Computed values

According to r2SCAN+rVV10, ScTe₂ (#164) has a total magnetic moment per atom of 0.00 Bohr magnetons per atom. According to r2SCAN, NaCo₄As₁₂ (#204) has a total magnetic moment per atom of 0.06 Bohr magnetons per atom. At the r2SCAN+rVV10 level, Sn₃Se₄ (#166) shows a total magnetic moment per atom of 0.00 Bohr magnetons per atom. According to r2SCAN, Fe₈Co₂Ge (#12) has a total magnetic moment per atom of 2.27 Bohr magnetons per atom. At the HSE06 level, Mn₃Se₂S₄ (#156) (remark: the magnetic order is undecided) shows a total magnetic moment per atom of 1.00 Bohr magnetons per atom. According to r2SCAN, Rb3FeO3 (C2/m) has a total magnetic moment per atom of 0.00 Bohr magnetons per atom. According to r2SCAN, GdNi2B2 (I4/mmm) has a total magnetic moment per atom of 1.59 Bohr magnetons per atom. According to r2SCAN, Li₃CuV₄O₁₂ (#5) has a total magnetic moment per atom of 0.00 Bohr magnetons per atom. At the r2SCAN+rVV10 level, CrSCl (#59) (remark: the magnetic order is undecided) shows a total magnetic moment per atom of 1.00 Bohr magnetons per atom. At the r2SCAN level, MgFeIr (#74) shows a total magnetic moment per atom of 0.00 Bohr magnetons per atom. According to r2SCAN, Hg2Mo2O7 (P-1) has a total magnetic moment per atom of 0.00 Bohr magnetons per atom. According to r2SCAN+rVV10, Na₃GdCl₆ (#148) (remark: the magnetic order is undecided) has a total magnetic moment per atom of 0.70 Bohr magnetons per atom. At the r2SCAN+rVV10 level, Li₂CaI₄ (#65) shows a total magnetic moment per atom of 0.00 Bohr magnetons per atom. According to r2SCAN, YCo3GeB (P6/mmm) (remark: the magnetic order is undecided) has a total magnetic moment per atom of 0.00 Bohr magnetons per atom. According to r2SCAN, Ti6ZnSn (Pm-3) has a total magnetic moment per atom of 0.00 Bohr magnetons per atom. At the r2SCAN level, Mg₃NF₃ (#221) shows a total magnetic moment per atom of 0.00 Bohr magnetons per atom. According to r2SCAN, NdNiAl₄ (#63) (remark: 4f moments left out) has a total magnetic moment per atom of 0.00 Bohr magnetons per atom. At the r2SCAN level, BaBe₃O₄ (#190) shows a total magnetic moment per atom of 0.00 Bohr magnetons per atom. According to r2SCAN, perovskite LuNiO₃ (#62) has a total magnetic moment per atom of 0.20 Bohr magnetons per atom. According to optB86b-vdW, TeSe (#152) has a total magnetic moment per atom of 0.00 Bohr magnetons per atom. At the r2SCAN level, IrGa₃ (#136) shows a total magnetic moment per atom of 0.00 Bohr magnetons per atom. At the PBEsol level, Lu₂Co₂Cl (#194) shows a total magnetic moment per atom of 0.00 Bohr magnetons per atom. At the r2SCAN+rVV10 level, Ba₂Ca₂As₂O (#139) shows a total magnetic moment per atom of 0.00 Bohr magnetons per atom. According to HSE06, LiCrTiO₄ (#74) has a total magnetic moment per atom of 0.00 Bohr magnetons per atom. At the r2SCAN level, CaZrGeO₅ (#2) shows a total magnetic moment per atom of 0.00 Bohr magnetons per atom. At the r2SCAN level, Cs₃OCl (#62) shows a total magnetic moment per atom of 0.00 Bohr magnetons per atom. At the r2SCAN+U level, FeO (#71) (remark: the magnetic order is undecided) shows a total magnetic moment per atom of 0.00 Bohr magnetons per atom. According to r2SCAN, CuCrSnSe4 (Imma) has a total magnetic moment per atom of 0.00 Bohr magnetons per atom. According to r2SCAN, CaLaPt₈B₂ (#191) has a total magnetic moment per atom of 0.00 Bohr magnetons per atom. At the HSE06 level, AgAlCr4S8 (F-43m) shows a total magnetic moment per atom of 0.00 Bohr magnetons per atom. At the r2SCAN level, Sr5Sn3 (I4/mcm) shows a total magnetic moment per atom of 0.00 Bohr magnetons per atom. At the r2SCAN level, Zr4Ti3 (P63/m) shows a total magnetic moment per atom of 0.00 Bohr magnetons per atom.